First-principles data

DFT (PBEsol) predicts that monoclinic In2BiSb (P21/m, No. 11) has a computed VBM–CBM gap of 0.0 eV.
r2SCAN meta-GGA predicts that dolomite CaMgC2O6 (-0.8% [11-20] uniaxial strain) has a computed VBM–CBM gap of 5.9 eV.
HISS+SOC predicts that tetragonal Ba2Pt3CuSn4 (P-4m2, No. 115) (+3% [001] uniaxial strain) has a computed VBM–CBM gap of 0.0 eV.
DFT (PBEsol) predicts that tetragonal Sc2GaAl2N5 (I-4m2, No. 119) has a computed VBM–CBM gap of 2.1 eV.
SG4 predicts that rhombohedral Pb3CdSnTe5 (R3m, No. 160) ((0001)-plane biaxial strain: +1.6%) has a computed VBM–CBM gap of 0.5 eV.
HSE06 hybrid DFT gives tetragonal TaV7 (I4/mmm, No. 139) (under +3% shear between [001] and [100]) a computed VBM–CBM gap of 0.0 eV.
vdW-DF-C09 gives cubic LaCo2 (Fd-3m, No. 227) (spin-unpolarized) a computed VBM–CBM gap of 0.0 eV.
In experiments on SiO2 (quartz, P3121), the band gap is 9.0 eV (approximate). evGW0@PBEsol predicts that SiO2 (C2/m) has a computed VBM–CBM gap of 9.0 eV.
PBEsol+D3 predicts that hexagonal SiAs2O7 (P63/m, No. 176) has a computed VBM–CBM gap of 3.3 eV.
HSE06 hybrid DFT predicts that monoclinic LaRuPbSi (P21/m, No. 11) has a computed VBM–CBM gap of 0.0 eV.
When unstrained TiO2 (anatase, I41/amd) is measured, the band gap is 3.2 eV (bulk value). GW (G₀W₀@PBE) gives anatase TiO2 (I41/amd) (-3% biaxial strain in the (001) plane, other dimensions held) a computed VBM–CBM gap of 3.9 eV.
WC gives rhombohedral ZnH12TeO9 (R3, No. 146) (at 3 GPa) a computed VBM–CBM gap of 4.4 eV.
r2SCAN meta-GGA gives NbRuNiSi3 (R3m) a computed VBM–CBM gap of 0.0 eV.
DD-r2SCANH predicts that hexagonal Cs6AgAuS2 (P-6m2, No. 187) has a computed VBM–CBM gap of 3.2 eV.
DFT (PBEsol) predicts that tetragonal Rh2HgGa (P42/mmc, No. 131) has a computed VBM–CBM gap of 0.0 eV.
r2SCAN meta-GGA gives monoclinic Pd4CuIn (C2/m, No. 12) a computed VBM–CBM gap of 0.0 eV.